4H-SiC, Be_Si–Mg_Si, hh configuration (hexagonal Si site + hexagonal Si site), total magnetic moment 1 μB for q = -1 and 0 μB for q = -2, metastable configuration for q = -2; HSE06 (remark: the spin is unsure; such energies were too low in their lab check); vertical emission energy for radiative electron capture at charge state -1 1.60 eV; vertical electron photoionization energy of the defect in charge state -2 2.36 eV; classical (Franck-Condon) emission energy for radiative hole capture at charge -2 0.78 eV; vertical photoionisation energy for hole release from charge state -1 1.54 eV
o-HfO2 (space group Pca2_1, orthorhombic), La_Hf, total magnetic moment 2 μB for q = +1 and 1 μB for q = 0, metastable configuration at q = 0; r²SCAN (remark: the same atoms are lower as another defect; such energies were too low in their lab check); vertical emission energy for radiative electron capture at charge state +1 4.07 eV; vertical photoionisation energy for hole release from charge state +1 0.87 eV
alpha-Al2O3, Mo_i, spin magnetic moments of 1 and 2 μB in charge states +5 and +4, respectively; HSE06 (remark: the same atoms are lower as another defect; an unsure charge correction; such energies were too low in their lab check); vertical emission energy for radiative electron capture at charge state +5 6.50 eV; vertical photoionisation energy for hole release from charge state +5 1.61 eV